Calculated properties

Task: estimate the transition-state theory on HSE06-D3(BJ)//r²SCAN+rVV10 result for the reaction MoCl5 → MoCl4* + Cl* at a full inhibitor layer of ethanol (bound by EtOH + OH* → C2H5O* + H2O; 5.9 per nm²) on OH-terminated amorphous HfO2 (6.7 OH nm⁻²) (1.19 nm² slab cell, gas phase at 10 Pa) (remark: not checked against measurements; from a constrained structure, not a true saddle; its electronic state is in doubt; one patch of a glass that a learned potential made; with estimated vibrations).
Answer: log10 of the rate constant of the reaction from the adsorbed state in s⁻¹ (400 °C) 3.3

Task: estimate the transition-state theory on rev-vdW-DF2//r²SCAN+rVV10 result for the reaction O-H* + Ru(C6H6)(chd) → O-Ru(chd)(C6H6·H)* (Ru(C6H6)(chd) = (benzene)(1,3-cyclohexadiene)ruthenium) on amorphous SiO2 with 4.1 OH per nm² (1.45 nm² cell, gas at 10 Pa) (remark: this method missed its lab check on sticking probabilities; a lower path may exist; one patch of a glass that a learned potential made; the slab has a lower form; with estimated vibrations).
Answer: log10 of the rate constant of the reaction from the adsorbed state in s⁻¹ (250 °C) -3.3

Task: estimate the transition-state theory on ωB97M-V//r²SCAN+rVV10 result for the reaction [C2F3O2]* + MoO2Cl2 → Cl* + [C2F3O2]MoO2Cl* at a full inhibitor layer of CF3COOH (bound by CF3COOH + OH* → C2O2F3* + H2O; 3.6 per nm²), less one molecule per cell, on OH-terminated amorphous Al2O3 (7.2 OH nm⁻²) (1.11 nm² slab cell, gas phase at 10 Pa) (remark: not checked against measurements; one patch of a glass that a learned potential made; the slab has a lower form; with estimated vibrations).
Answer: log10 of the rate constant of the reaction from the adsorbed state in s⁻¹ (400 °C) 1.6

Task: estimate the transition-state theory on rev-vdW-DF2//r²SCAN+rVV10 result for the reaction Ru(EtCp)(dmpd) → Ru(EtCp)* + dmpd* (Ru(EtCp)(dmpd) = (2,4-dimethylpentadienyl)(ethylcyclopentadienyl)ruthenium) at a full inhibitor layer of butylphosphonic acid (bound by BuPO3H2 → PC4H10O3* + ½ H2; 5.6 per nm²) on bare TiN(100) (1.78 nm² cell, gas at 10 Pa) (remark: not checked against measurements; a structure isn't fully relaxed; a surface atom is drawn up, over an unknown barrier; from a constrained structure, not a true saddle; its electronic state is in doubt; with estimated vibrations).
Answer: log10 of the rate constant of the reaction from the adsorbed state in s⁻¹ (250 °C) -94.6

Q: What does transition-state theory on rev-vdW-DF2//r²SCAN+rVV10 give for the reaction [S]* + Hf(NMe2)4 → NMe2* + [S]Hf(NMe2)3* (Hf(NMe2)4 = tetrakis(dimethylamido)hafnium) at a full inhibitor layer of benzenethiol (bound by PhSH → C6H5* + S* + ½ H2; 2.0 per nm²) on bare W(110) (1.48 nm² cell, gas at 10 Pa) (remark: not checked against measurements; an unconfirmed saddle; with estimated vibrations)?
A: The log10 of the rate constant of the reaction from the adsorbed state in s⁻¹ (250 °C) is -7.5.

Task: estimate the transition-state theory on optB88-vdW//r²SCAN+rVV10 result for the reaction HfCl4 → HfCl3* + Cl* at a full inhibitor layer of butylphosphonic acid (bound by BuPO3H2 → PC4H10O3* + ½ H2; 5.7 per nm²) on bare Ru(0001) surface (1.57 nm² slab cell, gas phase at 10 Pa) (remark: not checked against measurements; a higher saddle may lie on the way; an inhibitor lifts off the surface, over an unknown barrier; from a constrained structure, not a true saddle; includes a rearrangement of the surface; the inhibitors move aside, over an unknown barrier; the reference layer relaxed to a lower form; with estimated vibrations).
Answer: log10 of the rate constant of the reaction from the adsorbed state in s⁻¹ (250 °C) -10.7

Q: What does transition-state theory on ωB97M-V//r²SCAN+rVV10 give for the reaction N-[C4H8O]* + HfCp2Me2 → N-Hf(C5H5)2Me* + [C4H8O]Me* (HfCp2Me2 = bis(cyclopentadienyl)dimethylhafnium) at a full inhibitor layer of butanal (bound by butanal → C4H8O*; 0.9 per nm²) on amorphous Si3N4 with 4.3 NH2 and 4.3 NH per nm² (1.16 nm² cell, gas at 10 Pa) (remark: not checked against measurements; a structure isn't fully relaxed; from a constrained structure, not a true saddle; its edge-sharing tetrahedra may be unusually reactive; one patch of a glass that a learned potential made; the slab has a lower form; with estimated vibrations)?
A: The log10 of the rate constant of the reaction from the adsorbed state in s⁻¹ (250 °C) is -35.1.